Simulation summary

compound & system & method & remark & ΔE of ligand uptake [eV] \\
\hline
clean (-111)-oriented slab of monoclinic HfO2 & reaction Hf* + CH3OH(g) → Hf(OCH3)* + H* (on O) at a top Hf atom (originally bonded to 6 O), A = 1.31 nm² per surface cell & ωB97M-V//r2SCAN+rVV10 & not checked against measurements & -1.94 \\
a-Al2O3 surface, F surface density 7.2 nm⁻² & reaction Al(C2H5)* + F* + Zn(C2H5)2(g) → Al(C2H5)2* + ZnF(C2H5)(g) at a top Al atom (originally bonded to 2 O and 2 F), A = 1.11 nm² per surface cell & ωB97M-V//r2SCAN+rVV10 & not checked against measurements; a state may be metastable; one patch of a glass that a learned potential made; the surface is metastable, as it has a lower form & 1.15 \\
non-crystalline AlOF & reaction Al(C2H5)2* + F* + Zn(C2H5)2(g) → Al(C2H5)3* + ZnF(C2H5)(g) at a top Al atom (originally bonded to 4 F and 2 O), 1.39 nm² supercell with the surface rebuilt & rev-vdW-DF2//r2SCAN+rVV10 & not checked against measurements; a state may be metastable; one site of one small amorphous model & 2.68 \\
α-AlF3(01-12) at its fivefold site & reaction Al* + NH3(g) → Al(NH3)* at a top Al atom (originally bonded to 5 F), 1.92 nm² cell & rev-vdW-DF2//r2SCAN+rVV10 & not checked against measurements & -2.29 \\
β-ZrF4(100) with one additional formula unit of ZrF4 & reaction Zr(CH3)3* + F* + CH4(g) → Zr(CH3)4* + HF(g) at the added Zr atom (originally bonded to 6 F), A = 1.54 nm² per surface cell & RPBE//r2SCAN+rVV10 & not checked against measurements & 2.75 \\
HfF4(100) & reaction Hf* + THF(g) → Hf(THF)* at a top Hf atom (originally bonded to 6 F), 1.52 nm² cell & rev-vdW-DF2//r2SCAN+rVV10 & not checked against measurements & -1.48 \\
clean (-111)-oriented slab of monoclinic HfO2 & reaction Hf(HCOO)2* + HCOOH(g) → Hf(HCOO)3* + H* (on O) at a top Hf atom (originally bonded to 6 O), A = 1.31 nm² per surface cell & r2SCAN+rVV10 & not checked against measurements; a state may be metastable & -1.88 \\
GaF3(01-12) with an extra GaF3 formula unit & reaction Ga* + F* + SiCl4(g) → GaCl* + SiFCl3(g) at the added Ga atom (originally bonded to 6 F), A = 2.01 nm² per surface cell & ωB97M-V//r2SCAN+rVV10 & not checked against measurements & -0.88 \\